Simulation summary

Formula  Space group  Method  Atomic volume [Å³/atom]
PrRu2Ge2 (praseodymium ruthenium germanide)  I4/mmm  DFT-PBE  18.8